Computed values

According to r2SCAN + spin-orbit coupling, beta-PtO2 (remark: The undoped crystal's own electrons and holes change the coefficient by 10 μV/K or more up to 10¹⁸ per cm³ at 600 K and up to 10²⁰ at 900 K, and the second set's often at heavier doping and lower temperature too. Those values, of which some even have their sign reversed, hang on the gap, and on giving electrons and holes the same relaxation time. r2SCAN usually makes a gap too narrow. HSE06 gives these bands a gap of 2.04 eV) has an intrinsic electron or hole concentration at 600 K of 3.6e+17 cm^-3 and an intrinsic electron or hole concentration at 900 K of 9.9e+18 cm^-3.